First-principles data

## MoTe (P63/m)
r2SCAN+rVV10 results
D_calc: 6.83 g/cc
energy relative to the most stable decomposition products: 14 meV per atom
cohesion energy: 4.49 eV atom⁻¹
DOS at EF: 0.43 per eV per atom

## Mo3Li3Na4O12Cl (P-43n, #218)
DFT-HSE06 results
calculated bandgap: 6.22 eV